When Cs3H2F in Immm (-0.75% biaxial strain in the (001) plane) is calculated with r²SCAN, the strain energy is 0.273 meV atom⁻¹ and the mean in-plane stress (negative in compression) is -0.197 GPa.
We ran MACE-MPA-0 (machine-learned potential) on ScGaAl2N4 in P-42m (remark: without LO-TO splitting) and found that its highest phonon wavenumber at q = 0 (without LO–TO splitting) is 692 cm^-1.